DFT results

According to WC, trigonal HfTaSi2C4 (P3m1) (remark: doubtful: it includes the strain energy of another functional's geometry) has an enthalpy of formation of -0.1 eV per atom. According to LDA, tetragonal diindium tritelluride (I41md) has an enthalpy of formation of -0.2 eV per atom. Experiment gives In2Te3 (F-43m) a formation enthalpy of -45.8 kcal/mol (298 K). At the HSE06 level, tetragonal Y3Lu3Ru4In2 (I4/mmm) shows an enthalpy of formation of -0.6 eV per atom. At the HSE06 level, cubic MgZrIrAl (F-43m) shows an enthalpy of formation of -0.8 eV per atom. According to r2SCAN+SOC, orthorhombic WMoRu3Rh3 (Amm2) has an enthalpy of formation of -0.2 eV per atom. At the r2SCAN level, tetragonal Sn2PbC (I-42d) shows an enthalpy of formation of 0.6 eV per atom. At the PBEsol level, tetragonal NaGaSe2 (I4/mcm) shows an enthalpy of formation of -0.8 eV per atom. According to PBEsol, TaB4 (P63/mmc) has an enthalpy of formation of -0.3 eV per atom. According to r2SCAN, tetragonal Na2HgSe2 (I4/mmm) has an enthalpy of formation of -0.9 eV per atom. At the PET-OMat-S (machine-learned potential) level, B20 rhenium monosilicide shows an enthalpy of formation of -0.3 eV per atom. When it is measured, the formation enthalpy is -52.7 kJ/mol (298 K). At the PBEsol+D3(BJ) level, CsNa2P (Pmmn) shows an enthalpy of formation of -0.4 eV per atom. According to r2SCAN, L12 NiPt3 has an enthalpy of formation of -0.1 eV per atom. According to HSE06, rhombohedral V2SbS (R3m) has an enthalpy of formation of -0.3 eV per atom. According to r2SCAN+D3(BJ)-ATM, tetragonal Na2CdSnSe4 (I-4) (remark: doubtful: it includes the strain energy of another functional's geometry) has an enthalpy of formation of -0.9 eV per atom. At the r2SCAN+rVV10 level, tetragonal PdNi2Al (P4/mmm) shows an enthalpy of formation of -0.4 eV per atom. At the PBEsol level, In4SiGe3P4 (Cm) shows an enthalpy of formation of -0.1 eV per atom. At the PBEsol level, rhombohedral Li4AgCl5 (R3m) shows an enthalpy of formation of -1.6 eV per atom. According to HSE06, tetragonal SrNb2Si2C (P4/mmm) has an enthalpy of formation of -0.5 eV per atom. According to PET-OMAD-S (machine-learned potential), cubic InRhPdZn (F-43m) has an enthalpy of formation of -0.5 eV per atom. At the WC level, CaMgAgAuZn (C2221) (remark: doubtful: it includes the strain energy of another functional's geometry) shows an enthalpy of formation of -0.4 eV per atom. At the PET-OMat-S+D3(BJ) (machine-learned potential) level, InSBr (P3m1) shows an enthalpy of formation of -0.9 eV per atom. According to LDA, triclinic Cu2TlAlOSe3 (P1) has an enthalpy of formation of -0.6 eV per atom. According to AM05, hexagonal Ti4AuGaC2 (P-6m2) has an enthalpy of formation of -0.7 eV per atom. According to HSE06, rhombohedral MgHg6Se5Te2 (R3m) has an enthalpy of formation of -0.4 eV per atom. According to LDA, trigonal Zn6Se5S (P31m) (remark: doubtful: it includes the strain energy of another functional's geometry) has an enthalpy of formation of -0.7 eV per atom. At the HSE06 level, GaAl2InAs2PSb (Pm) shows an enthalpy of formation of -0.4 eV per atom. According to r2SCAN+rVV10, hexagonal TiNiC (P-62m) has an enthalpy of formation of -0.5 eV per atom. According to PBEsol, rhombohedral In2Al3As3Sb2 (R3m) has an enthalpy of formation of -0.2 eV per atom. According to rVV10, Ti2CCl2 MXene has an enthalpy of formation of -1.5 eV per atom. According to r2SCAN+D3(BJ), trigonal diphosphorus triselenide (P-3m1) has an enthalpy of formation of 0.1 eV per atom. At the LAK level, trigonal ZrTaSnSe6 (P3m1) (remark: doubtful: it includes the strain energy of another functional's geometry) shows an enthalpy of formation of -0.8 eV per atom. At the MACE-MPA-0 (machine-learned potential) level, monoclinic Cs2TlInO4 (P2/m) shows an enthalpy of formation of -1.3 eV per atom.